With rev-vdW-DF2, we obtain for the band of the Si-H stretch of SiH2 bonded to two Si (the higher in wavenumber of 2 such; one mode per cell) at the reacting site before the step Cl* + H* → HCl(g) (with both atoms from the first of two neighbouring top atoms that aren't dimerised (SiH-Cl and SiH-H); each site atom also has an outer H) on (001) face of silicon (2×1 structure, rest of the surface covered with H) (cell covering 2.4 square nanometres) a harmonic vibrational wavenumber ν̃ of 2161 cm⁻¹.

With rev-vdW-DF2, we obtain for the band of the O-H stretch of OH bonded to Si (2 modes per cell) at the reacting site before the step O-H* + SiH2I2 → O-SiH2I* + HI on amorphous SiO₂ with a surface OH density of 4.1 nm⁻² (cell covering 1.5 square nanometres) (remark: such values missed their lab check in r2SCAN+rVV10; one small patch, and a learned potential made the glass) an intensity-weighted average harmonic wavenumber of 3716 cm⁻¹.